compound	space group	system	theory	remark	result
monoclinic tantalum vanadium oxide TaVO$_5$	#8	-	AM05	-	mean electron mass 3.41 m_e
CuPt-ordered GaInSb$_2$	-	-2.4% biaxial strain in the (0001) plane, other dimensions held	PBE+D3(BJ)	without LO-TO splitting	top optical phonon 225 cm-1
BeCdSi2P4	I-4	at 8 GPa	DFT-PBE	without LO-TO splitting	top optical phonon 576 cm-1
orthorhombic N$_2$OSi$_2$	#36	-1% uniaxial strain along [001]	DFT-PBE	-	longest distance from O to its first shell of neighbours 1.640 Å; mean transverse strain 0.121 %